Simulation summary

unmodified HfO2(001) in the monoclinic phase, ordered monolayer of the thiol C10H5F17S (R-SH → RS* + H*, R = 1H,1H,2H,2H-perfluorodecyl, H* on a surface anion), grafting density 1.9 molecules/nm², 1 per simulation cell by rev-vdW-DF2 (remark: this kind of calculation missed its lab check; such tilts were far too large) -> tail tilt angle θ from the surface normal 63 deg
clean copper (111) surface, ordered monolayer of the phosphonic acid C12H27O3P (R-PO(OH)2 → RPO3H* + ½ H2, R = dodecyl), grafting density 3.64 molecules/nm², 1 per simulation cell by rev-vdW-DF2 (remark: this kind of calculation missed its lab check; such tilts were far too large) -> tail tilt angle θ from the surface normal 53 deg